First-principles data

Q: What does SevenNet-l3i5 (machine-learned potential) give for Al7P2As3Bi2 (R3m)?
A: The B_0 is 56 GPa.

Q: What does M08-HX give for ordered CdS0.25Se0.25Te0.5 (P3m1)?
A: The theoretical bandgap is 3.17 eV.

Q: What does r2SCAN meta-GGA give for ordered AlP0.75As0.25 (R3m) (-0.5% (0001) biaxial strain)?
A: The strain-induced change in total energy is 0.656 meV/atom and the ⟨σ_∥⟩ (tension positive) is -0.996 GPa.

Task: estimate the DFT (PBEsol) result for ordered Mo0.5W0.5O3 (P4/n) (remark: doubtful: the cell and its end members may not have kept one structure).
Answer: ΔH_mix relative to WO3 (P4/ncc) and MoO3 (P4/ncc) 4.554 meV/atom

Task: estimate the HSE06+BSE result for the strontium aluminum oxide SrAl4O7 (C2/c) ([010] axis strained uniaxially by +2%).
Answer: refractive index at 589 nm including excitonic effects 1.718
As measured, unstrained SrAl4O7 (C2/c) has a refractive index of 1.64 (at 589 nm, greatest principal value).

Q: What does PET-MAD-S 1.6 (machine-learned potential) give for ordered K0.2Na0.8Br (R-3m) (remark: without LO-TO splitting)?
A: The maximum zone-center phonon frequency (no LO-TO splitting) is 206 1/cm.

Task: estimate the r2SCAN meta-GGA result for ordered AuSeI0.25Br0.75 (P1).
Answer: CBM effective mass 0.44 m₀

Task: estimate the HSEsol result for the Cu-Ga compound Cu5Ga (Cmmm).
Answer: volume 11.9 Å³/atom

Task: estimate the MACE-MPA-0 (machine-learned potential) result for the tantalum cobalt carbide Ta8Co3C (P422).
Answer: softest optical mode frequency at q = 0 (negative if unstable) -223.3 1/cm

Q: What does HSE06+BSE give for the francium gallium oxide FrGaO2 (I-42d) (-1.2% (001) biaxial strain)?
A: The refractive index at 589 nm including excitonic effects is 2.006.

Q: What does r²SCAN+SOC give for body-centered cubic Au?
A: The theoretical bandgap is 0.00 eV.
Experiment gives Au (Fm-3m) a band gap of 0 eV (a metal, no gap).

Task: estimate the rVV10 result for TiSnSeTe3 (P3m1) (remark: without LO-TO splitting).
Answer: maximum zone-center phonon frequency (no LO-TO splitting) 231 1/cm

Q: What does BEEF-vdW give for scheelite LuNbO4 (I41/a)?
A: The volume is 12.4 Å³/atom.

Task: estimate the r2SCAN meta-GGA result for ordered Ga0.5Al0.5Sb (R3m) (-1.2% (0001) biaxial strain).
Answer: strain-induced change in total energy 3.386 meV/atom and ⟨σ_∥⟩ (tension positive) -1.546 GPa

Q: What does M06-SX give for B2 IrAl?
A: The volume is 13.3 Å³/atom.

Task: estimate the r2SCAN meta-GGA result for the yttrium scandium indium nitride YScIn2N4 (Cm).
Answer: hole conductivity effective mass (directional harmonic mean) 0.577 m₀

Q: What does HSE06 hybrid DFT give for Ga3AlAs3Bi (R3m)?
A: The near-Fermi-level density of states (DOS, window half-width ≈ 0.2 eV) is 0.020 states/eV per atom.

Q: What does HSE06 hybrid DFT give for the Ir-Rh-Pt compound IrRhPt10 (I4/mmm) (under 3 GPa)?
A: The theoretical bandgap is 0.00 eV.

Q: What does rVV10 give for Sn2Bi2STe4 (R3m)?
A: The theoretical bandgap is 0.39 eV.

Task: estimate the HSE06 hybrid DFT result for Ti2GeN (P63/mmc).
Answer: theoretical bandgap 0.00 eV

Q: What does N12 give for the Ta-Ru-Al compound Ta2RuAl3 (R-3m) (remark: without LO-TO splitting)?
A: The maximum zone-center phonon frequency (no LO-TO splitting) is 596 1/cm.

Task: estimate the HSE06 hybrid DFT result for LuZrZn6 (P-6m2) (remark: doubtful: it includes the strain energy of another functional's geometry).
Answer: heat of formation -0.27 eV atom⁻¹

Task: estimate the r2SCAN meta-GGA result for ordered BaCdSi0.25Ge0.75 (I4mm).
Answer: volume 29.0 Å³/atom

Q: What does r2SCAN meta-GGA give for Ga4NP3 (P3m1)?
A: The volume is 18.0 Å³/atom.